First-principles data

Crystal; Space group; Method; Absorption of a small sphere in water (400 to 700 nm) [μm²/μm³]; Absorption of a small sphere in water (700 to 1350 nm) [μm²/μm³]
ZrTaRu2; Fm-3m; r2SCAN; 8.3; 6.6
Ti5NbPt2; P-4m2; r2SCAN; 16; 2.9
Sc5Pt2Ga5; C2/m; r2SCAN; 15; 5.0
MnPd4Au4; I4/mmm; r2SCAN; 18; 5.6
CaMgPd2Ge2; P-3m1; r2SCAN; 33; 3.6
Ni3RuGe2; Pmc21; r2SCAN; 15; 4.6
Ba2Ag4GaSn3; P-4m2; r2SCAN; 27; 6.3
TiNi4Rh; P6/mmm; r2SCAN; 8.7; 2.6